Calculated properties

Fe5CoNi (Cm), -1.5% biaxial strain in the (100) plane by PET-OMat-S (machine-learned potential) → mean atomic volume 11.4 Å3/atom
Au3AgSn3 (Cm, #8), +1% biaxial strain in the (100) plane by TM → mean atomic volume 21.6 Å3/atom